{"compound": "reaction MoH2Cp2* → MoHCp2* + H* on Mo(321) precovered with 6.6 CO per nm²", "system": "simulation cell of 1.67 nm² in the surface plane", "method": "harmonic transition-state theory on r2SCAN+rVV10//rev-vdW-DF2", "remark": "the same calculation in rev-vdW-DF2 missed its lab check on clean surfaces' barriers; an adsorbate's ring lies on the surface, and has nearly left its metal; may be too fast, as any rise to the separated fragments isn't counted", "200 °C forward rate constant, log10(k/s⁻¹)": 9.2, "300 °C forward rate constant, log10(k/s⁻¹)": 9.9, "400 °C forward rate constant, log10(k/s⁻¹)": 10.4}
{"compound": "the reaction IrCp(CO)2* → Ir(CO)2* + (Cp)* on Ir(111) precovered with 5.6 CO per nm²", "system": "1.61 nm² cell", "method": "harmonic transition-state theory on optB88-vdW//rev-vdW-DF2", "remark": "the same calculation in rev-vdW-DF2 missed its lab check on clean surfaces' barriers; an adsorbate's ring lies on the surface, and has nearly left its metal; may be too fast, as any rise to the separated fragments isn't counted", "200 °C forward rate constant, log10(k/s⁻¹)": 7.5, "300 °C forward rate constant, log10(k/s⁻¹)": 8.5, "400 °C forward rate constant, log10(k/s⁻¹)": 9.2}
{"compound": "elementary step CHCHCCH(O)CH₂CH₂CCH* + * → CHCHCCH(O)CH₂CH₂CC* + H* on Rh(100)", "method": "harmonic transition-state theory on r2SCAN+rVV10//rev-vdW-DF2", "remark": "the same calculation in rev-vdW-DF2 missed its lab check on barriers", "200 °C forward rate constant, log10(k/s⁻¹)": 7.4, "300 °C forward rate constant, log10(k/s⁻¹)": 8.5, "400 °C forward rate constant, log10(k/s⁻¹)": 9.3, "lg(k_rev/s⁻¹) at 300 °C, site-normalised, unit coverages": 5.9}
{"compound": "the reaction HCHO* → CH2* + O* on Ru(0001) precovered with 2.9 tmm per nm²", "system": "1.02 nm² cell, tmm: trimethylenemethane", "method": "harmonic transition-state theory on rev-vdW-DF2", "remark": "this method missed its lab check on clean surfaces' barriers", "200 °C forward rate constant, log10(k/s⁻¹)": 1.7, "300 °C forward rate constant, log10(k/s⁻¹)": 3.7, "400 °C forward rate constant, log10(k/s⁻¹)": 5.2, "lg(k_rev/s⁻¹) at 300 °C, site-normalised, unit coverages": -4.2}